Calculations on CoNi4Si10 [C2/m] (-3% uniaxial strain along [001]) with r²SCAN yield a near-Fermi-level density of states (DOS, window half-width ≈ 0.4 eV) of 0.199 states/eV per atom, a strain energy per atom of 11.60 meV per atom and an axial stress under uniaxial loading (tensile positive) of -9.464 GPa.
With vdW-DF-cx, we obtain for SrPbSi [No. 62] a volume per atom of 28.3 Å3/atom.